First-principles data

formula & case & functional & remark & harm. freq. [cm⁻¹] & harmonic wavenumber with deuterium substituted for hydrogen [cm⁻¹] \\
\hline
α-cristobalite SiO$_{2}$(101) slab bearing 4.9 single silanols (≡Si-OH) per square nanometer of surface & band of the O-H stretch of weakly hydrogen-bonded OH bonded to La and Si (mixed with the O-H stretch of weakly hydrogen-bonded OH bonded to Si; one mode per cell) at the reacting site after the step La-O-H* + Hf(NMe2)4 → La-O-Hf(NMe2)3* + HNMe2 (earlier: LaCp3 binds at O-H and loses Cp as CpH, then H2O replaces the grafted group's Cp with OH, releasing CpH (twice)), lateral cell size 1.6 nm² & r²SCAN+rVV10 & such values missed their lab check in r2SCAN+rVV10; other bonds also changed, which the equation doesn't show; the product may have lower forms & 3675 & 2677 \\